First-principles data

Formula & System & Theory & Remark & Initial-state contribution to the In 1s binding energy shift from the average over In atoms in the defect-free film [eV] & In 1s binding energy shift without final-state effects, relative to the same atom in the absence of the defect [eV] \\
\hline
a-InGaZnO4 (cooling rate 3 K/ps) & In atom (bonded to 5 O; to 6 O without the defect; 2.54 Å from the defect) at interstitial H (charge +1; as a hydroxyl; nearest metals Ga at 2.3 Å, In at 2.5 Å, In at 2.8 Å, In at 3.1 Å and Zn at 3.2 Å) & DFT-r2SCAN & not checked against measurements; a learned potential made the glass; without the cell's charged background, about 0.2 eV higher per unit of positive charge; with the core hole its sign may differ & 0.29 & 0.16 \\